1. Li₄H₃Cl (#221): PBE (remark: doubtful: the cell and its end members may not have kept one structure) mixing enthalpy with respect to Fm3̄m LiCl and Fm3̄m LiH 127.8 meV atom⁻¹